DFT results

Q: What does PET-OMat-S (machine-learned potential) give for Li2Pt7Pd7 (space group C2) (+1.5% biaxial strain in the (001) plane)?
A: The energy difference ΔE with respect to the unstrained lattice is 5.834 meV/atom and the mean biaxial stress (tension positive) is 4.031 GPa.